{"compound": "MgAgZn4Al6", "space_group": "C2/m, no. 12", "method": "PET-OMAD-S (machine-learned potential)", "compression modulus [GPa]": 72}
{"compound": "RbNa2H3", "space_group": "Immm, no. 71", "system": "+0.75% uniaxial deformation along [001]", "method": "LDA", "average volume per atom [Å³ per atom]": 16.7}
{"compound": "GdOF", "space_group": "P4/nmm", "method": "r2SCAN", "calculated band gap Eg [eV]": 2.80}
{"compound": "ZrSn2S2Se4", "space_group": "P3m1", "system": "-2.4% uniaxial strain along [0001]", "method": "MACE-MPA-0+D3(BJ) (machine-learned potential)", "remark": "without LO-TO splitting", "top zone-centre optical mode [cm⁻¹]": 308}
{"compound": "MgHf2Pd3", "space_group": "P4/mmm", "method": "PBEsol", "lowest zone-centre optic mode frequency (negative when imaginary) [cm⁻¹]": 60.54}
{"compound": "ordered Zn0.25Hg0.75Te", "space_group": "Amm2, no. 38", "method": "LDA", "lowest zone-centre optic mode frequency (negative when imaginary) [cm⁻¹]": 16.14}
{"compound": "Ni5Pb", "space_group": "R32", "method": "HSE06", "DOS near EF (about ±0.2 eV) [states/eV per atom]": 0.311, "spin polarisation near the Fermi level [%]": -13.55, "highest spin magnetic moment among all atomic sites [μB]": 0.939}
{"compound": "HfZrPt2Se4Te4", "space_group": "Cm", "method": "vdW-DF2", "average volume per atom [Å³ per atom]": 30.1}
{"compound": "Mg3ZnO4", "space_group": "P-6m2", "method": "DSH", "calculated minimum direct energy gap [eV]": 6.040}
{"compound": "Y5RuAl4", "space_group": "P4/mmm, no. 123", "method": "rev-vdW-DF2", "remark": "doubtful: it includes the strain energy of another functional's geometry", "heat of formation [eV per atom]": -0.46}
{"compound": "antiperovskite La3CSn", "method": "PBEsol", "total EPC strength λ": 0.718, "electronic mean free path ℓ at 300 K [nm]": 2.368}
{"compound": "TiSe", "space_group": "P63/mmc", "method": "PBEsol+D3(BJ)", "lowest zone-centre optic mode frequency (negative when imaginary) [cm⁻¹]": 185.1}